Calculated properties

| compound | space group | case | method | remark | result |
|---|---|---|---|---|---|
| BaAl2Si2 | I4/mmm | (101) surface, 12.0 Å film | DFT (r2SCAN) | - | density of electronic states g(E) within roughly 0.2 eV on either side of the Fermi level 0.345 states/eV per atom |
| tetragonal MnPd$_{4}$ | I4/m, tetragonal | - | DFT (r2SCAN) | not the ground state | density of electronic states g(E) within roughly 0.2 eV on either side of the Fermi level 0.769 states/eV per atom; near-E$_{F}$ spin polarization -33.41 %; largest atomic spin magnetic moment 4.331 Bohr magnetons |